{"formula": "Ga1 N4 P1 Si1", "sg": "R3̄, rhombohedral", "xc": "r2SCAN meta-GGA", "energy relative to the most stable decomposition products [meV atom⁻¹]": 17, "atomization energy per atom [eV atom⁻¹]": 5.13}
{"formula": "Bi1 Cs2 Sb1", "sg": "P2₁2₁2₁, orthorhombic", "xc": "r2SCAN meta-GGA", "density [g/cm^3]": 4.95, "energy relative to the most stable decomposition products [meV atom⁻¹]": -1, "atomization energy per atom [eV atom⁻¹]": 2.12}
{"formula": "Ga2 La1", "sg": "P6/mmm, hexagonal", "xc": "r2SCAN meta-GGA", "net magnetization [μB/atom]": 0.00}
{"formula": "Pr4TmPb3Ge", "sg": "Cmc21", "xc": "anisotropic Eliashberg theory in r2SCAN", "T_c (anisotropic Eliashberg, r2SCAN) [K]": 0.2}
{"formula": "Mo2Si", "sg": "I4/mcm", "case": "(111) surface", "xc": "r2SCAN meta-GGA", "surface energy σ [J/m²]": 2.59}
{"formula": "Ge3 Pt4 Sb2 Te3", "sg": "P1, triclinic", "case": "(010)-oriented surface", "xc": "r2SCAN+rVV10", "surface energy σ [J/m²]": 1.09}
{"formula": "Na5VS4", "sg": "P21/m", "xc": "HSE06 hybrid DFT", "net magnetization [μB/atom]": 0.00}
{"formula": "Ag1 Hg1 In1 S3 Se1 Zn1", "sg": "P1, triclinic", "xc": "HSEsol", "computed E_g^dir [eV]": 1.23, "density [g/cm^3]": 5.84, "energy relative to the most stable decomposition products [meV atom⁻¹]": 29}
{"formula": "F2 Mo3 O7", "sg": "C2, monoclinic", "xc": "r2SCAN meta-GGA", "density [g/cm^3]": 4.32, "energy relative to the most stable decomposition products [meV atom⁻¹]": -18, "atomization energy per atom [eV atom⁻¹]": 5.50, "DOS at the Fermi level [per eV per atom]": 0.26}
{"formula": "Er1 Nb2 Ru4 Sc1", "sg": "P4/mmm, tetragonal", "xc": "r2SCAN meta-GGA", "compression modulus [GPa]": 198}
{"formula": "As1 Sc5 Te5", "sg": "C2/m, monoclinic", "xc": "the Boltzmann equation for a metal (r2SCAN, scaled by Ziman's formula, with PBEsol's spin-orbit correction)", "r2SCAN Ziman electron-phonon resistivity at 77 K, SOC-corrected where applicable [micro-ohm cm]": 6.37}
{"formula": "Na2 Zn17", "sg": "R3̄m, rhombohedral", "xc": "r2SCAN, for the best-conducting or the mean polarisation", "lowest plasmon energy for the electric field along the most conductive direction or averaged over directions [eV]": 11.56}